At the harmonic transition-state theory on RPBE//rev-vdW-DF2 level, the reaction CH3C(C)C(C)CH* + O* → CH2C(C)C(C)CH* + OH* on Ru(10-11) (remark: the barrier may be too low, as DFT didn't follow the whole path) shows a log10 of the forward rate constant in s⁻¹ (200 °C, per site at unit coverages) of -0.6, a log10 of the forward rate constant in s⁻¹ (300 °C, per site at unit coverages) of 1.7, a log10 of the forward rate constant in s⁻¹ (400 °C, per site at unit coverages) of 3.3 and a log10 of the backward rate constant in s⁻¹ (300 °C, per site at unit coverages) of 6.7.
At the harmonic transition-state theory on rev-vdW-DF2 level, the reaction cyclo[CH(SiCl2)CHCHCHCH]* → (Cp)* + SiCl2* on Si-terminated TiSi(210) (axes b < c < a) (remark: this method missed its lab check on barriers; the saddle has no imaginary mode on a rigid slab; the saddle is mainly another motion than the bond's breaking) shows a log10 of the forward rate constant in s⁻¹ (200 °C) of 8.3, a log10 of the forward rate constant in s⁻¹ (300 °C) of 8.9, a log10 of the forward rate constant in s⁻¹ (400 °C) of 9.3 and a log10 of the backward rate constant in s⁻¹ (300 °C, per site at unit coverages) of 6.5.